BiFO2Pb(0 1 0) slab (P2_1/m), d_slab = 7.7 Å / HSE06 / electron affinity χ: 1.62 eV
Mg5GaSn (P4/mmm), Hg substituting for Ga, 1 in 8 / LDA (remark: doubtful) / average DOS within approximately ±0.4 eV of the Fermi level: 0.281 states/eV per atom
O16PdSi7 (P1), distant dopant pair / HSE06 (remark: doubtful: the cells may differ in a second way, such as a distortion that only some of them made, so their differences needn't come from the stated change) / energy of the pair relative to the two isolated defects: -0.220 eV
CdS3Se3Zn5 (Cm), substitutional Al on the Zn site (site 3 of 5), 1 out of 15 / PBEsol / substitution energy: 0.85 eV
HfS2Te2Zr, substitutional Bi on the Te site (next to 2 Hf and 1 Zr) in a sheet, 25% Bi-doped / mBEEF (remark: doubtful) / work function: 5.50 eV
B2PSb (R3m), neutral F interstitial, 32-atom cell / WC (remark: doubtful: the moment doesn't fit the electron count, so bands are partly filled on this k-mesh) / total spin magnetic moment of the cell: 0.636 μ_B / maximum spin magnetic moment on a single atom: 0.175 μ_B
PbAt2 (P63mc) / PBEsol (remark: doubtful: it includes the strain energy of another functional's geometry) / E_f: -0.67 eV per atom
RaCd2P2 (P-3m1) / r²SCAN / E_f: -0.68 eV per atom
CSb3Zr5 (P6_3/mcm), neutral O at an interstitial site, 36 atoms per supercell / rMS-RPBEl / average DOS within approximately ±0.4 eV of the Fermi level: 0.495 states/eV per atom
HgO3V (P-1), atomically thin sheet, N = 2 layers / HSE06+D3(BJ) / calculated E_gap: 3.11 eV
PbSSnTe(0 1 0) slab (P2_1/m), d_slab = 6.5 Å / r²SCAN / calculated E_gap: 0.62 eV
CuLaS2(1 0 0) slab (Pnma), d_slab = 14.3 Å / HSE06 / surface energy per unit area: 0.49 J/m2
Co6CrMnSc4 (C2/m) / BEEF-vdW / average DOS within approximately ±0.4 eV of the Fermi level: 0.643 states/eV per atom / spin polarization near the Fermi level: 46.68 % / maximum spin magnetic moment on a single atom: 3.127 μ_B
AgCa3Pd2(1 1 0) slab (P4/mmm), d_slab = 10.0 Å / PBEsol / average DOS within approximately ±0.2 eV of the Fermi level: 0.313 states/eV per atom
CGa6Zr10 (P-31m) / r2SCAN+SOC (remark: doubtful: it includes the strain energy of another functional's geometry) / E_f: -0.69 eV per atom
AgAl2Au2Sr, (11-20)-oriented film, t ≈ 9 Å, outermost Ag atoms replaced with Cd / PBEsol / nearest-neighbor distance averaged over all atoms: 2.711 angstrom / z_max − z_min of the atomic positions: 7.217 angstrom / nearest-neighbour distance from a substitution site to the rest of the slab: 2.880 angstrom
TiNiP (Pnma) / HSE06 / average DOS within approximately ±0.4 eV of the Fermi level: 0.438 states/eV per atom
Pt5SSe4Te5 (P3m1) / optB88-vdW / average DOS within approximately ±0.4 eV of the Fermi level: 0.385 states/eV per atom
N6Sr(0 1 0) slab (Fddd), d_slab = 5.7 Å / PET-OMat-S (machine-learned potential) / surface energy per unit area: 0.25 J/m2
Cr2NiO4 (I4_1/amd), substitutional Li on the Ni site, 1 out of 4 / PBEsol (remark: doubtful) / substitution energy: -3.29 eV
cubic Laves phase Cr2Ta, substitutional Co on the Ta site, 1 out of 8 / r²SCAN / substitution energy: 1.70 eV
Ge2IrPt(0 1 0) slab (P2_1/m), d_slab = 5.5 Å / HSE06 (remark: doubtful) / average DOS within approximately ±0.2 eV of the Fermi level: 0.378 states/eV per atom
1T-PtSe2 (P-3m1), substitutional Ag on the Pt site, 1 out of 9 / PET-OMat-S (machine-learned potential) (remark: doubtful: it includes the strain energy of another functional's geometry) / substitution energy: 1.63 eV
Co3Fe8MnNi4 (P4mm), substitutional Ge on the Ni site (site 4 of 4), 25% Ge-doped / PBEsol (remark: doubtful) / cell parameter a: 2.517 angstrom / length of lattice vector c: 27.40 angstrom / average distance from the dopant site to its 12 nearest neighbors: 2.508 angstrom / per-atom volume change ΔV/V_0: 1.927 %
CuHfPd(1 1 0) slab (I4mm), d_slab = 9.5 Å / HSEsol / average DOS within approximately ±0.2 eV of the Fermi level: 0.370 states/eV per atom
Cd3Mg3STe5 (P3m1), neutral Te vacancy (site 3 of 5), 48-atom supercell, elemental reference states / PBEsol / formation energy: 3.13 eV
NbTaW4(11-20) slab (P-3m1), d_slab = 9.0 Å / r²SCAN / work function: 4.67 eV
AgInSe3Zn (Cm) / r2SCAN+rVV10 / calculated maximum gap around the Fermi energy: 0.371 eV / calculated HOMO-LUMO energy gap ΔE_HL: 0.371 eV
YCuBi2 (P4/nmm), (101) surface, 8.1 Å film / mBEEF / work function: 4.14 eV
InPd14Sb (P4/mmm), neutral Pd vacancy (site 4 of 5), 32 atoms per supercell / PBEsol / average DOS within approximately ±0.4 eV of the Fermi level: 1.131 states/eV per atom
As2CaCu2Sr (P-3m1) / r²SCAN / cell parameter a: 4.202 angstrom / length of lattice vector c: 8.248 angstrom
Ca2CdSb2 (Pnma), (001) surface, 8.7 Å film / r2SCAN+rVV10 / electron affinity χ: 2.68 eV